With HSE06 hybrid DFT, we obtain for the O vacancy (VO) in HZO (HfZrO4) (Pc) (polar orthorhombic phase, Hf and Zr in alternate (001) planes, charge +1, spin 1/2, on the O site with 1 Hf and 2 Zr at a mean 2.11 Å, about C1 symmetry, nucleus: Zr with 6 O at 2.01 to 2.25 Å, 3.94 Å from the atom with the most spin) a net f spin on the atom (in its PAW sphere) of 0.001 electrons.

Calculations on the reaction SiHCl3(g) + Si2Cl6(g) → SiHCl2SiCl3(g) + SiCl4(g) with transition-state theory with Eckart tunneling on ωB97M-V//ωB97X-D3(BJ) (remark: not checked against measurements) yield a log10 of the rate constant in cm³ molecule⁻¹ s⁻¹ (100 °C, high-pressure limit) of -55.9, a log10 of the rate constant in cm³ molecule⁻¹ s⁻¹ (200 °C, high-pressure limit) of -47.3, a log10 of the rate constant in cm³ molecule⁻¹ s⁻¹ (300 °C, high-pressure limit) of -41.7 and a log10 of the rate constant in cm³ molecule⁻¹ s⁻¹ (400 °C, high-pressure limit) of -37.7.

With r2SCAN meta-GGA, we obtain for a Ga atom (bonded to 4 O at 1.79 to 1.85 Å) in amorphous Ga-Zn oxide (Ga:Zn = 1:1) (defect-free, quenched sample 2) (remark: such values missed their lab check; a learned potential made the glass) a quadrupole coupling C_Q of ⁷¹Ga of -15.8 MHz and a field-gradient asymmetry η of 0.71.

With r2SCAN+rVV10, we obtain for the reaction Cl* + H* → HCl(g) (recombinative desorption) at two bonded surface atoms (Si-Cl and C-H) on 4H-SiC (11-20) surface with the remaining sites H-covered (1.07 nm² surface cell) (remark: not checked against measurements) a reaction energy (to the separated products) of 4.06 eV.